DFT results

[LAK on r2SCAN geometries] non-crystalline InGaZnO4 formed by cooling at 270 kelvin per picosecond, In atom (bonded to 6 O; 2.59 Å from the defect) at an O vacancy holding two H (charge +2; as one H on metal and a hydroxyl; the missing O was bonded to 2 In and 2 Zn; nearest metals Zn at 1.7 Å, Zn at 1.9 Å, In at 2.9 Å, In at 3.4 Å and Ga at 3.5 Å) (remark: such values missed their lab check, which had only other elements; a learned potential made the glass; includes a lasting rearrangement of the glass): C_Q (e²qQ/h) of ¹¹⁵In = -109 MHz